First-principles data

Q: What does PBE give for O2-lithium cobalt dioxide (-2.25% equibiaxial strain in (0001))?
A: The calculated lowest direct band-gap energy E_dir is 1.214 eV.

Task: estimate the LDA result for PtCoNiSi6 (platinum cobalt nickel silicide) in Imm2, orthorhombic.
Answer: mass per unit volume 6.561 g cm⁻³, average nearest-neighbor distance 2.316 Å, lattice parameter a 3.827 Å, lattice parameter b 5.548 Å, lattice constant c 11.47 Å and average Pt-site bond length (8 nearest neighbors) 2.462 Å

Q: What does LDA give for ScVSi2 in Pmn21?
A: The volume per atom is 14.7 Å^3/atom.

Q: What does PBEsol give for nickel monosilicide in Pmmn, orthorhombic?
A: The average DOS within approximately ±0.2 eV of the Fermi level is 0.292 states/eV per atom and the average band velocity magnitude at EF is 5.691 10⁵ m/s.